| Compound | System | Theory | Remark | Result |
|---|---|---|---|---|
| interstitial F at the coincidence interface of tetragonal MoSi2(110) with O-terminated α-quartz SiO2(0001) | most stable interstitial configuration, interfacial area of 1.59 nm² per solute, 9:7 surface-cell matching, rotated 19°, strains of 4.4% and 4% applied to SiO2 | DFT-r2SCAN | not checked against measurements; an idealized interface, with no sites tried inside the SiO2; the partner has distorted | interstitial segregation energy with respect to bulk MoSi2 (negative if segregation is exothermic) -6.72 eV |
| interstitial B at the (211) twin grain boundary in C11b MoSi2 | solute coverage of one atom per 0.85 nm² | DFT-PBEsol | not checked against measurements | segregation energy of the most favorable segregation site, with respect to an interstitial site in bulk MoSi2 (negative for binding) -1.04 eV |